Computed values

SevenNet-l3i5 (machine-learned potential) predicts that tetragonal TlInS2 (No. 140) (constrained to the TlInSe2 lattice) (remark: without LO-TO splitting) has a highest phonon wavenumber at q = 0 (without LO–TO splitting) of 288 cm^-1.